We ran MS1 on NiCo<sub>5</sub>NbTi (Pmm2) (remark: doubtful) and found that its calculated energy gap is 0.0 eV.
When Ga<sub>6</sub>PAs<sub>5</sub> (Cm) is calculated with DFT (r2SCAN), the calculated energy gap is 1.2 eV.
When W3VSe8 (P-6m2) (-1.6% biaxial strain in the (10-10) plane) is calculated with rev-vdW-DF2, the calculated energy gap is 0.0 eV.
When InBiCa<sub>2</sub>S<sub>5</sub> (Cmc2<sub>1</sub>) (6 GPa) is calculated with PBE0-1/3, the calculated energy gap is 3.5 eV.